DFT results

Formula, Case, Method, Remark, Result
Co replacing Al at the coincidence interface of RuAl(110) with O-terminated α-quartz SiO₂(0001), "substituting for Al 0.6 Å from the interface plane, one solute atom per 1.26 nm², matched at 10:6 surface cells, rotated by 0°, SiO2 strained by 1.1% and -1%", r²SCAN, "not checked against measurements; an idealized interface, with no sites tried inside the SiO2; the partner has distorted; the host has moments that may be an artifact; the interface was relaxed in a higher electronic state", segregation energy from a substitutional site in bulk RuAl (negative if bound) -0.03 eV
Si substituting for Ru at the Σ7 (321)[-111] symmetric tilt grain boundary in CsCl-type RuAl, "substituting for Ru 2.1 Å from the boundary plane, one solute atom per 1.00 nm²", r²SCAN, not checked against measurements, segregation energy from a substitutional site in bulk RuAl (negative if bound) -0.83 eV
Co-for-Ru substitution at the CSL interface of RuAl(110) and 3C-SiC(111) (Si-terminated), "one solute atom per 1.64 nm², matched at 13:20 surface cells, rotated by 16.1°, SiC strained by 0.8% and -1.3%", GGA-PBEsol, "not checked against measurements; an idealized interface, with no sites tried inside the SiC", segregation energy from a substitutional site in bulk RuAl (negative if bound) (most stable site) 0.00 eV
"Ru-site P at the commensurate RuAl(110)/TiN(111) heterointerface, Ti-terminated on the TiN side", "substituting for Ru 0.8 Å from the interface plane, one solute atom per 1.64 nm², matched at 13:21 surface cells, rotated by 11.3°, TiN strained by 1.7% and -1.2%", r²SCAN, "not checked against measurements; an idealized interface, with no sites tried inside the TiN; a lower, rearranged form isn't counted", segregation energy from a substitutional site in bulk RuAl (negative if bound) -0.45 eV
Mn substituting for Ru at the coincidence interface of RuAl(110) with Ti(0001), "one solute atom per 1.26 nm², matched at 10:18 surface cells, rotated by 5.3°, Ti strained by -2.2% and -4.2%", GGA-PBEsol, "not checked against measurements; an idealized interface, with no sites tried inside the Ti", segregation energy from a substitutional site in bulk RuAl (negative if bound) (most stable site) 0.07 eV
W substituting for Ru at the RuAl(110)/Ta-terminated WC-type TaN(0001) coincidence interface, "one solute atom per 1.51 nm², matched at 6:10 surface cells, rotated by 24.7°, TaN strained by 1.6% and -0.5%", r²SCAN, "not checked against measurements; an idealized interface, with no sites tried inside the TaN", segregation energy from a substitutional site in bulk RuAl (negative if bound) (most stable site) 0.03 eV